Lu-doped wurtzite GaN with Lu on 8.33% of cation sites (no applied stress, one SQS realization with cell contents Ga44Lu4N48) was studied in r2SCAN+rVV10, where its average effective coordination number of Ga equals 4.0, its mean bond distance of Ga to its bonded neighbours equals 1.951 Å, its average effective coordination number of Lu equals 4.0, its mean bond distance of Lu to its bonded neighbours equals 2.145 Å, its average effective coordination number of N equals 3.9 and its mean bond distance of N to its bonded neighbours equals 1.959 Å. Within r2SCAN+rVV10, Gd-doped wurtzite GaN with Gd on 8.33% of cation sites ((0001) film, +3% epitaxial strain, one Ga44Gd4N48 SQS supercell) is found to have an average effective coordination number of Ga of 4.0, a mean bond distance of Ga to its bonded neighbours of 1.980 Å, an average effective coordination number of Gd of 4.1, a mean bond distance of Gd to its bonded neighbours of 2.269 Å, an average effective coordination number of N of 3.8 and a mean bond distance of N to its bonded neighbours of 1.989 Å. ytterbium-doped GaN, hexagonal BN-like polymorph with planarity enforced, 4.17% cation-site doping (no applied stress, one SQS realization with cell contents Ga46Yb2N48) was studied in r2SCAN+rVV10, where its average effective coordination number of Ga equals 3.5, its mean bond distance of Ga to its bonded neighbours equals 1.944 Å, its average effective coordination number of Yb equals 4.5, its mean bond distance of Yb to its bonded neighbours equals 2.182 Å, its average effective coordination number of N equals 3.5 and its mean bond distance of N to its bonded neighbours equals 1.949 Å. Within r2SCAN+rVV10, lutetium-doped GaN, hexagonal BN-like polymorph with planarity enforced, 33.3% cation-site doping (no applied stress, one SQS realization with cell contents Ga32Lu16N48) is found to have an average effective coordination number of Ga of 3.8, a mean bond distance of Ga to its bonded neighbours of 1.995 Å, an average effective coordination number of Lu of 4.7, a mean bond distance of Lu to its bonded neighbours of 2.207 Å, an average effective coordination number of N of 3.9 and a mean bond distance of N to its bonded neighbours of 2.053 Å.